DFT results

PtPdSiGe in Pc, 2 + 2 superlattice
functional: optB86b-vdW
remark: doubtful: it includes the strain energy of another functional's geometry
energy of formation: -0.52 eV per atom

ordered HfW0.5Mo0.5Si2 in #25
functional: PET-MAD-S 1.6 (machine-learned potential)
energy of formation: -0.26 eV per atom

ordered Sn0.5Si0.25Ge0.25 in #10, 1:1 superlattice
functional: PBE
energy of formation: 0.18 eV per atom

ordered NiPdSi0.5Ge1.5 in #6, 2:2 superlattice
functional: PET-OMat-S (machine-learned potential)
energy of formation: -0.38 eV per atom

ordered Cd0.5Hg0.5O in #156
functional: PBE
remark: doubtful: it includes the strain energy of another functional's geometry
energy of formation: -0.57 eV per atom

TiRuPtCu in #47
functional: optB86b-vdW
remark: doubtful: it includes the strain energy of another functional's geometry
energy of formation: -0.47 eV per atom

ordered Nb3Al0.5Ga0.5 in #115, 2:2 superlattice
functional: PBEsol
energy of formation: -0.20 eV per atom

Cu2ScGaO4 in #187, 2:2 superlattice
functional: PBEsol
energy of formation: -1.88 eV per atom

chalcopyrite AgInTe2
functional: LDA
energy of formation: -0.21 eV per atom
observed: formation enthalpy -123 kJ/mol

EuIn2Ge2 in #99
functional: PET-OMat-S (machine-learned potential)
energy of formation: -0.18 eV per atom

MoSSe, sheet
functional: PBE+D3(BJ)
energy of formation: -0.73 eV per atom

ordered Zr0.5Ti0.5CrN2 in #123, 2:2 superlattice
functional: PBE
energy of formation: -1.04 eV per atom